Computed values

When N2 on bare θ-phase TaN(0001) terminating in Ta (molecular adsorbate, areal density 1.12 nm⁻²) is calculated with rev-vdW-DF2 (remark: the surface is metastable, as it has a lower form), the shortest bond length between an N atom of the adsorbate and an Ta atom of the surface is 2.13 Å.